Calculated properties

[DFT-r2SCAN] Ga [Cmcm], no spin: formation energy = 0.08 eV/atom
[r2SCAN+rVV10] ScTeI7 [P3m1]: average volume per atom = 49.6 Å^3/atom
[r2SCAN+rVV10] cadmium zinc telluride Cd3ZnTe4 [P-43m], (110) surface: specific surface energy = 0.38 J/m2
[DFT-r2SCAN] lanthanum ruthenium germanide La3RuGe2 [Pnma]: bulk elastic modulus = 56 GPa
[r2SCAN+rVV10] SiP2N4S [P3]: mass density = 2.77 g/cm³, formation energy with respect to competing phases = 101 meV atom⁻¹, cohesive energy per atom = 4.85 eV/atom
[DFT-HSE06] P3NO9 [Cc]: formation energy = -1.62 eV/atom
[r2SCAN+U] copper indium oxide CuInO3 [R3c]: bulk elastic modulus = 167 GPa
[r2SCAN+U+rVV10] cobalt tantalum oxide CoTa2O7 [P-1]: formation energy = -2.45 eV/atom
[r2SCAN+rVV10] BaGeO2(SO4) [P-1]: calculated band gap E_g = 3.99 eV
[DFT-r2SCAN] intermetallic VWCu2 [P-3]: mass density = 11.44 g/cm³, formation energy with respect to competing phases = 37 meV atom⁻¹, cohesive energy per atom = 5.11 eV/atom, electronic density of states at the Fermi level N(E_F) = 0.60 per eV per atom
[r2SCAN+rVV10] CuZnCoFeS4 [P2_1]: average volume per atom = 18.3 Å^3/atom
[r2SCAN+rVV10] In3SbS4 [P4/mmm]: calculated band gap E_g = 0.00 eV
[a test of r2SCAN+U's magnetic order (no splitting calculated)] manganese chromium oxide Mn2CrO6 [P4_2/mnm] (remark: not an altermagnet): mean altermagnetic spin-splitting energy calculated with the HSE06 hybrid functional = 0.000 eV
[r2SCAN+rVV10] ThCu5Sb3 [Cmcm]: average volume per atom = 18.8 Å^3/atom
[DFT-r2SCAN] (100) Cd4O3Te surface [P-43m]: specific surface energy = 0.33 J/m2
[DFT-r2SCAN] Cr4CH3 [Pm-3m]: magnetic moment = 0.04 μ_B/atom
[DFT-r2SCAN] CaTiN2 [Pmmn], (001) surface: specific surface energy = 1.07 J/m2
[DFT-HSE06] lanthanum indium oxide La3InO6 [P2_1/c]: calculated smallest valence-to-conduction band separation at the same k-point = 5.79 eV, calculated band gap with SOC = 5.45 eV
[DFT-r2SCAN] tantalum niobium manganese phosphide TaNb4Mn4P4 [I4/m], (100) surface: workfunction = 4.18 eV
[DFT-r2SCAN] CaMn2Ge2H [P4/mmm], (001) surface: workfunction = 3.02 eV
[DFT-r2SCAN] Mo3GaC2 [P-6m2]: mass density = 8.72 g/cm³, formation energy with respect to competing phases = 70 meV atom⁻¹, cohesive energy per atom = 5.92 eV/atom, electronic density of states at the Fermi level N(E_F) = 0.38 per eV per atom
[DFT-r2SCAN] intermetallic La4Co5Ru [C2/m]: max. atomic moment = 1.65 μ_B, spontaneous magnetization = 0.00 T, modulus of the electron spin polarization P(E_F) = 0.00 %, energy advantage of parallel spin alignment over the best alternative arrangement = -44 meV per magnetic atom
[DFT-r2SCAN] Cu2ZnCr8TiS16 [P-4m2]: max. atomic moment = 2.77 μ_B, spontaneous magnetization = 0.56 T, energy advantage of parallel spin alignment over the best alternative arrangement = 2 meV per magnetic atom
[DFT-r2SCAN] RhOF [P21/c]: magnetic moment = 0.00 μ_B/atom